Computed values

FeNi (#51) by r2SCAN => NN Fe–Ni separation 2.47 Å
KEu(SO4)2 (#164) by r2SCAN => effective mass of holes in the a–b plane 6.7 mₑ, c-axis hole mass mh,c 11 mₑ
NaAu3Ge (#205) by r2SCAN => ε′(633 nm) -4.3, imaginary dielectric function ε2(633 nm) 23
FrK2PdF5 (P4/mbm) by r2SCAN => magnetic moment per atom 0.00 μB per atom
BaZnSi (#194) by r2SCAN => ρλ along the worst axis 129 ×10⁻¹⁶ Ω m²
SrY8 (#69) by r2SCAN => magnetic moment per atom 0.10 μB per atom
ZrTaPt4 (C2/m) by r2SCAN => 4d-projected local density of states at the Fermi level per eV per zirconium atom 0.31, 5d-projected local density of states at the Fermi level per eV per tantalum atom 0.39, 5d-projected local density of states at the Fermi level per eV per platinum atom 0.10
C4H8O2 (#2) by r2SCAN => bandgap (r2SCAN, SOC not included) 5.65 eV